| Formula | Case | Method | Length of the newly formed Cu–Si bond in the first product [Å] | Cu-Si Mayer BO (bond formed, product 1) | q$_{Hirshfeld}$(Cu) in product 1 [e] | Length of the newly formed Si–N bond in the second product [Å] | MBO of the newly formed Si–N bond in product 2 | Hirshfeld charge on Si in the second product [e] |
|---|---|---|---|---|---|---|---|---|
| gas-phase silylation Cu(iPr-amd) + Si2H6 → Cu(SiH3) + SiH3N(C(CH3)(NCH(CH3)2))(CH(CH3)2) | iPr-amd: N,N'-diisopropylacetamidinate | ωB97X-D3(BJ) | 2.25 | 1.07 | 0.23 | 1.77 | 1.14 | 0.31 |